First-principles data

Zr₃Si (space group Pnma) by r2SCAN meta-GGA => Re(ε) at 633 nm 0.81, ε″(633 nm) 21
CaYRhPt (space group F4̄3m) by r2SCAN meta-GGA => Re(ε) at 633 nm -7.0, ε″(633 nm) 8.9
perovskite LaNiO₃ (space group R3̄c) by r²SCAN+U => Re(ε) at 633 nm 1.5, ε″(633 nm) 3.6
SrZrAs2 (space group R-3m) by r²SCAN+rVV10 => Re(ε) at 633 nm 1.9, ε″(633 nm) 14
Ti2NbAu (space group P4/mmm) by r2SCAN meta-GGA => Re(ε) at 633 nm -5.6, ε″(633 nm) 22
FeNiRh₄Ga₂ (space group P4/mmm) by r2SCAN meta-GGA => Re(ε) at 633 nm 3.7, ε″(633 nm) 31
Ti₃Fe₂Ni (space group P4/mmm) by r2SCAN meta-GGA => Re(ε) at 633 nm 2.7, ε″(633 nm) 21
Ti2Ga3Al4 (space group C2/m) by r2SCAN meta-GGA => Re(ε) at 633 nm 11, ε″(633 nm) 37
Pd₃Sn₂Se₂ (space group R3̄m) by r2SCAN meta-GGA => Re(ε) at 633 nm 2.0, ε″(633 nm) 23
Au₆GaSn (space group R3̄) by r2SCAN meta-GGA => Re(ε) at 633 nm -14, ε″(633 nm) 23
Ba₃LaO₄ (space group C2/m) by r2SCAN meta-GGA => Re(ε) at 633 nm 0.80, ε″(633 nm) 0.30
La3MgRh8 (space group R3m) by r2SCAN meta-GGA => Re(ε) at 633 nm -7.5, ε″(633 nm) 23
Cu₂CoGa (space group P4/mmm) by r2SCAN meta-GGA => Re(ε) at 633 nm -0.05, ε″(633 nm) 19
Ca₅Rh₂Zn₅ (space group C2/m) by r2SCAN meta-GGA => Re(ε) at 633 nm -5.6, ε″(633 nm) 12
Mo₃Al₈ (space group C2/m) by r2SCAN meta-GGA => Re(ε) at 633 nm 23, ε″(633 nm) 17
Ti₄Ta₂WMo₂ (space group P1̄) by r2SCAN meta-GGA => Re(ε) at 633 nm -4.9, ε″(633 nm) 20
Zr2Pd4Al3 (space group C2/m) by r2SCAN meta-GGA => Re(ε) at 633 nm 1.4, ε″(633 nm) 15
BaPtAuZn₂ (space group I4mm) by r2SCAN meta-GGA => Re(ε) at 633 nm -11, ε″(633 nm) 15
NiGaAl (space group Pnma) by r2SCAN meta-GGA => Re(ε) at 633 nm -2.7, ε″(633 nm) 13
Mg₄AuGa (space group P4/mmm) by r2SCAN meta-GGA => Re(ε) at 633 nm -12, ε″(633 nm) 8.4
Sc₈CN₃S₄ (space group R3̄m) by r2SCAN meta-GGA => Re(ε) at 633 nm 3.8, ε″(633 nm) 3.3
NbRuIrZn (space group F4̄3m) by r2SCAN meta-GGA => Re(ε) at 633 nm 24, ε″(633 nm) 29
HoMo6Se8 (space group R-3) by r2SCAN meta-GGA => Re(ε) at 633 nm 22, ε″(633 nm) 11
YPt₃Zn₂ (space group P6/mmm) by r2SCAN meta-GGA => Re(ε) at 633 nm -0.51, ε″(633 nm) 20
Sc₄MgIn₅ (space group P4/mmm) by r2SCAN meta-GGA => Re(ε) at 633 nm 3.8, ε″(633 nm) 21
Sc2HfNbO (space group P4/mmm) by r2SCAN meta-GGA => Re(ε) at 633 nm -2.0, ε″(633 nm) 22
LaAgGa₂ (space group Pnma) by r2SCAN meta-GGA => Re(ε) at 633 nm 1.9, ε″(633 nm) 32
PTeO₅ (space group Pnma) by r2SCAN meta-GGA => Re(ε) at 633 nm 1.9, ε″(633 nm) 0.23
Sr₂Ir₃CuAs₄ (space group P4̄m2) by r2SCAN meta-GGA => Re(ε) at 633 nm -4.5, ε″(633 nm) 9.3
ScAg₆Zn₈ (space group R3̄) by r2SCAN meta-GGA => Re(ε) at 633 nm -18, ε″(633 nm) 21
MgGaSn (space group P-1) by r2SCAN meta-GGA => Re(ε) at 633 nm -20, ε″(633 nm) 25
Sr₄Pd₃Zn (space group Pmm2) by r2SCAN meta-GGA => Re(ε) at 633 nm -4.1, ε″(633 nm) 12